According to HSE03+SOC, the (11-20) surface plane of rhombohedral GaAl3PSb3 (space group R3m) (4.2 Å thick) has a computed band gap of 2.00 eV.

According to LDA, the (11-20) surface plane of hexagonal Li2Ba2PSb (space group P-6m2) (7.0 Å thick) has a computed band gap of 0.45 eV.

At the HSE level, hexagonal TaRuGe (space group P-6m2) shows a computed band gap of 0.00 eV.

According to HISS, In2GaPSb2 (space group I-4m2) has a computed band gap of 0.61 eV.